Formula, Case, Functional, Remark, Net spin on all the Hf atoms [electrons], Net spin on all the O atoms [electrons]
ferroelectric orthorhombic hafnium(IV) oxide, "O_i, charge +1, spin 1/2, about C1 symmetry", PBEsol on HSE06 geometries, this charge is never the stable one; the electron may be partly the host's own, 0.00, 1.00